Formula & Space group & Method & Remark & Mixing enthalpy with respect to P-4m2 In2B2PSb3 and P-4m2 In2B2PAs3 [meV atom⁻¹] \\
\hline
In4B4P2SbAs5 & I-42m & HSE06 & doubtful: it includes the strain energy of another functional's geometry & -6.861 \\